{"compound": "In1 S2 Sb3 Te4", "space_group": "Pm", "system": "(001) plane strained biaxially by +2%, remaining dimensions unchanged", "method": "HSE06+D3", "⟨d_NN⟩ [Å]": 2.736, "shortest In nearest-neighbour distance [Å]": 2.507, "maximum first-shell bond length around indium [Å]": 3.591}
{"compound": "Mo3 Nb1 Ta2", "space_group": "R-3m", "method": "r²SCAN", "volume [A^3/atom]": 17.3}
{"compound": "ordered NbReS2.5Te1.5", "space_group": "P3m1", "system": "(0001) plane strained biaxially by +2%, remaining dimensions unchanged", "method": "r²SCAN+D3(BJ)", "⟨d_NN⟩ [Å]": 2.542, "shortest Re nearest-neighbour distance [Å]": 2.395, "maximum first-shell bond length around rhenium [Å]": 2.686}
{"compound": "Al5 Ti1 W2", "space_group": "P4/mmm", "system": "+1% uniaxial deformation along [110]", "method": "LAK", "calculated band gap [eV]": 0.00}
{"compound": "C2 Hf1 Ti2", "space_group": "P3m1", "method": "r²SCAN-L", "calculated band gap [eV]": 0.00}
{"compound": "Al2 Ge1 Mn1 O6", "space_group": "R3", "system": "at the lattice parameters of MnAl2SnO6", "method": "r²SCAN", "magnetic moment [μB per atom]": 0.50}
{"compound": "Co2 O6 Sc1", "space_group": "P-31m", "method": "r²SCAN", "magnetic moment [μB per atom]": 0.33}
{"compound": "Al6 As3 Ga1 Sb4", "space_group": "R3m", "method": "BEEF-vdW", "m_h* (harmonic average over directions) [m₀]": 0.183}
{"compound": "Ag1 Ga2 Li1 Se8 Sn2", "space_group": "Imm2", "method": "HSE", "volume [A^3/atom]": 24.0}
{"compound": "Hf3Ta2WN6", "space_group": "P3m1", "system": "+1.5% uniaxial strain along [11-20]", "method": "r²SCAN", "volume [A^3/atom]": 11.0}
{"compound": "In2 O6 Pb1 Sn1", "space_group": "R-3", "system": "at 6 GPa", "method": "TM", "calculated band gap [eV]": 1.89}
{"compound": "B4 Cr2 Ta1", "space_group": "Immm", "method": "MACE-MPA-0 (machine-learned potential)", "K_0 [GPa]": 289}
{"compound": "Al1 Cr1", "space_group": "Fd-3m", "system": "+3% isotropic strain within the (110) plane", "method": "HSE", "magnetic moment [μB per atom]": 0.00}
{"compound": "Cl4 Fe1 Pd1", "space_group": "I-4", "system": "90-degree spiral spin configuration", "method": "HSE", "largest single-site spin moment (m_max) [μB]": 3.562, "ΔE vs. the FM-start solution [meV per Fe atom]": -2.257}
{"compound": "Ba1 Ga1", "space_group": "P-1", "method": "r²SCAN", "Debye temperature (elastic) [K]": 170.8}
{"compound": "Cr1 Mn1 Mo1 O6", "space_group": "P312", "method": "GGA-PBEsol", "remark": "not the ground state", "D(E) averaged from about 0.2 eV below to about 0.2 eV above E_F [states/eV per atom]": 0.525, "degree of spin polarisation around E_F [%]": -48.56, "largest single-site spin moment (m_max) [μB]": 2.441}
{"compound": "Cl6 Cs1 Na1 Rb1 Y1", "space_group": "F-43m", "system": "-1.6% isotropic strain within the (001) plane", "method": "DFT-LDA", "average electron effective mass [m₀]": 1.27}
{"compound": "B2 FeRh", "space_group": "Pm-3m", "method": "GGA-PBEsol", "Debye temperature (elastic) [K]": 416.3}
{"compound": "Nb1 Ni1 Si7 W3", "space_group": "Pmm2", "method": "GGA-PBEsol", "mass per unit volume [g/cc]": 8.346, "⟨d_NN⟩ [Å]": 2.478, "a-axis lattice constant [Å]": 3.087, "b [Å]": 8.705, "length of lattice vector c [Å]": 6.662, "Nb-site bond length averaged over the 8 nearest neighbours [Å]": 2.651}
{"compound": "As1 Be1 Na1", "space_group": "P4/nmm", "method": "r²SCAN", "remark": "doubtful: two programs disagree under PBEsol", "average electron effective mass [m₀]": 0.47}
{"compound": "ordered PbSe0.8Te0.2", "space_group": "R3m", "method": "r²SCAN", "mass per unit volume [g/cc]": 7.290, "⟨d_NN⟩ [Å]": 2.866, "a-axis lattice constant [Å]": 5.285, "length of lattice vector c [Å]": 41.80, "Pb-site bond length averaged over the 4 nearest neighbours [Å]": 3.006}
{"compound": "ordered Hf0.5Ti0.5Zr2Si2", "space_group": "P4/m", "system": "-2% isotropic strain within the (001) plane", "method": "r²SCAN", "strain perpendicular to the (001) plane [%]": 1.710}
{"compound": "Co3Rh2PtNi2", "space_group": "Cm", "method": "PBEsol+DMFT", "calculated band gap [eV]": 0.00}
{"compound": "Heusler MnCo2Si", "system": "+2% isotropic strain within the (111) plane", "method": "PBEsol+DMFT", "largest persistent d-electron local moment in the paramagnet [μB]": 3.332, "maximum instantaneous local moment of a d shell [μB]": 3.527}